Calculated properties

CsCl-type LiHg in Pm-3m
functional: r²SCAN
ρ$_{calc}$: 9.61 g cm⁻³
crystal binding energy relative to isolated atoms: 1.40 eV/atom
density of states at the Fermi level: 0.29 per eV per atom

Sc$_2$CO in R$\bar{3}$m
functional: HSE06, on the structure from r2SCAN, of the electrons alone, at long wavelengths
birefringence Δn calculated with HSE06: 0.128
HSE06 refractive index: 2.507